Computed values

reaction Ru(cyclo[C(CH2CH3)CCHCHCH])(EtCp)* → Ru(EtCp)* + cyclo[C(CH2CH3)CCHCHCH]* on Ru(10-15) | r2SCAN+rVV10//rev-vdW-DF2 (remark: the same calculation in rev-vdW-DF2 missed its lab check; the barrier may be too low, as DFT didn't follow the whole path) | activation barrier relative to the adsorbed reactant 1.05 eV
reaction Ti(NH2)CpCl2* → Ti(NH2)CpCl* + Cl* on N/Ti-terminated TiN(100) | r2SCAN+rVV10//rev-vdW-DF2 (remark: the same calculation in rev-vdW-DF2 missed its lab check) | activation barrier relative to the adsorbed reactant 0.15 eV
surface reaction CCHCO_ads → CHC_ads + CO_ads over Mo(110) | r2SCAN+rVV10//rev-vdW-DF2 (remark: the same calculation in rev-vdW-DF2 missed its lab check) | activation barrier relative to the adsorbed reactant 0.75 eV
Si3H8* → SiH3SiHSiH3* + H* on Si-terminated C54-TiSi2(111) with 10.3 Cl/nm² preadsorbed, 1.36 nm² surface supercell | rev-vdW-DF2 (remark: this method missed its lab check on clean surfaces' barriers; the surface itself rearranges; the layer rearranges into a lower form than its reference; an adsorbed state may be short-lived; it may split as it lands; the layer has a lower arrangement that the search missed; counts from the reactant's rearranged layer; the top may be too high, as its layer is in a higher form than the reactant's; may include a further rebuilding of the surface) | activation barrier relative to the adsorbed reactant 1.94 eV
reaction AlH(Cp)* → Al(Cp)* + H* on Al/Ir-terminated IrAl(110) | RPBE//rev-vdW-DF2 (remark: DFT didn't follow the whole path) | activation barrier relative to the adsorbed reactant 0.69 eV
C6H6* → cyclo[CCHCHCHCHCH]* + H* on the Rh(111) surface | r2SCAN+rVV10//rev-vdW-DF2 (remark: the same calculation in rev-vdW-DF2 missed its lab check; the slab's lower magnetic state isn't used) | activation barrier relative to the adsorbed reactant 1.11 eV | Ea,app (from the gas-phase reactant) -1.70 eV
reaction CO* → C* + O* on Al-terminated θ-CuAl2(001) precovered with 10.9 O per nm², 1.46 nm² surface supercell | optB88-vdW//rev-vdW-DF2 (remark: the same calculation in rev-vdW-DF2 missed its lab check on clean surfaces' barriers; the surface itself rearranges; the layer rearranges into a higher form than its reference, and a lower one may exist; an adsorbed state may be short-lived; the layer has a lower arrangement that the search missed; the saddle has no imaginary mode on a rigid slab; may include a further rebuilding of the surface; the saddle is mainly another motion than the bond's breaking) | activation barrier relative to the adsorbed reactant 0.69 eV
the reaction (CH3)3CNH2* → (CH3)3CNH* + H* on Mo/N-terminated β-Mo2N(001) | rev-vdW-DF2 (remark: this method missed its lab check) | activation barrier relative to the adsorbed reactant 1.03 eV | Ea,app (from the gas-phase reactant) -0.57 eV
bromine transfer from adsorbed SiBr2 to the Si-terminated (10-11) surface of hexagonal MoSi2 to form adsorbed SiBr | optB88-vdW//rev-vdW-DF2 (remark: the same calculation in rev-vdW-DF2 missed its lab check) | activation barrier relative to the adsorbed reactant 0.25 eV | Ea,app (from the gas-phase reactant) -2.18 eV
elementary step (CH3)3CNH* + * → (CH3)3CN* + H* on Al3Ta(110) with Al termination | RPBE//rev-vdW-DF2 | activation barrier relative to the adsorbed reactant 1.30 eV
elementary step SiH3F* + * → SiH2F* + H* on NiSi2(111) with Si termination | optB88-vdW//rev-vdW-DF2 (remark: the same calculation in rev-vdW-DF2 missed its lab check) | activation barrier relative to the adsorbed reactant 0.81 eV | Ea,app (from the gas-phase reactant) 0.51 eV
surface reaction SiICH2CHCH2* → SiCH2CHCH2* + I* on the Si-terminated IrSi(011) surface (axes b < a < c) | RPBE//rev-vdW-DF2 | activation barrier relative to the adsorbed reactant 0.45 eV
reaction Ni(Me-amd)* → Ni(CH3NC(CH3)NCH2)* + H* on Ni-terminated δ-Ni2Si(100) (axes b < a < c), Me-amd: N,N'-dimethylacetamidinate | RPBE//rev-vdW-DF2 (remark: the barrier may be too low, as DFT didn't follow the whole path) | activation barrier relative to the adsorbed reactant 0.88 eV
the reaction CO* → C* + O* on Ir(211) precovered with 3.7 O per nm², 1.09 nm² cell | RPBE//rev-vdW-DF2 | activation barrier relative to the adsorbed reactant 3.05 eV | reverse activation energy relative to the separately adsorbed products 0.83 eV | Ea,app (from the gas-phase reactant) 1.45 eV | difference in gas-referenced transition-state energy between the covered and clean surfaces (covered − clean) 1.05 eV
the reaction C2H4* → CH2CH* + H* on Al/Ni-terminated NiAl(110) | RPBE//rev-vdW-DF2 (remark: the reactant is unbound in this method, so this means little) | activation barrier relative to the adsorbed reactant 1.09 eV
elementary step SiHCl* → SiCl* + H* on the Si-terminated (210) surface of TiSi (cell with b < c < a) | rev-vdW-DF2 (remark: this method missed its lab check) | activation barrier relative to the adsorbed reactant 0.68 eV
the reaction Ni(CO)* → Ni* + CO* on Ni/Si-terminated NiSi(111) precovered with 13.0 Si per nm², 1.16 nm² cell | RPBE//rev-vdW-DF2 (remark: only an estimate, as no saddle converged) | activation barrier relative to the adsorbed reactant 1.61 eV | reverse activation energy relative to the separately adsorbed products 0.46 eV | difference in gas-referenced transition-state energy between the covered and clean surfaces (covered − clean) 0.89 eV
CH3NHCH2(ads) → CH3NHCH(ads) + H(ads) on Si-terminated RhSi(011) (MnP type, axes b < a < c) | RPBE//rev-vdW-DF2 | activation barrier relative to the adsorbed reactant 0.67 eV
elementary step PH3* + * → PH2* + H* on Mo3Si(110) with Si termination | r2SCAN+rVV10//rev-vdW-DF2 (remark: the same calculation in rev-vdW-DF2 missed its lab check) | activation barrier relative to the adsorbed reactant 0.46 eV | Ea,app (from the gas-phase reactant) -0.95 eV
reaction Ta(N(CH3)2)3(NH3)* → Ta(N(CH3)2)3(NH2)* + H* on N-terminated ε-TaN(10-11) | rev-vdW-DF2 (remark: this method missed its lab check) | activation barrier relative to the adsorbed reactant 0.47 eV
the reaction CH3CCHCCH3* → CH3CCHCCH2* + H* on Al/Sc-terminated Al3Sc(111) | r2SCAN+rVV10//rev-vdW-DF2 (remark: the same calculation in rev-vdW-DF2 missed its lab check) | activation barrier relative to the adsorbed reactant 1.02 eV
SiN(C(CH3)(NCH3))(CH3)* → Me-amd* + Si* on Ni(111), Me-amd: N,N'-dimethylacetamidinate | optB88-vdW//rev-vdW-DF2 (remark: the same calculation in rev-vdW-DF2 missed its lab check) | activation barrier relative to the adsorbed reactant 0.32 eV
the reaction CuO(Cp)* → Cu(Cp)* + O* on Cu(111) | RPBE//rev-vdW-DF2 (remark: the saddle has no imaginary mode on a rigid slab) | activation barrier relative to the adsorbed reactant 0.20 eV
the reaction CHC* → CH* + C* on Al/Co-terminated CoAl(110) | rev-vdW-DF2 (remark: this method missed its lab check) | activation barrier relative to the adsorbed reactant 1.55 eV